DFT results

| crystal | symmetry | method | calculated energy band gap [eV] |
|---|---|---|---|
| SrWSiN₄ | Pca2₁ | r2SCAN | 3.1 |
| LiCu3Tc6Te3S8 | R-3c | r2SCAN | 1.0 |
| CdInGaSnP₄ | I4̄ | HSE06+D3 | 1.8 |
| KSbO(OH)₄ | P4/m | G0W0 with spin-orbit coupling | 5.3 |
| VS₃ | P1 | HSE06 | 1.1 |
| Nb₃N₄ | Pm3̄m | r2SCAN | 0.0 |
| Cs2YbCdF6 | Fm-3m | HSE06 | 0.8 |
| CdAlGe₃Si₃AsSe | R3m | r2SCAN | 0.0 |